Simulation summary

Calculations on a (110)-oriented surface of beta-Mn-type Mo3Co2N with RPBE yield an adsorption energy of whole CO in RPBE of -1.97 eV.
With RPBE, we obtain for the (10-17) surface of Hf4BN2 (R-3m) an adsorption energy of whole CO in RPBE of -2.14 eV.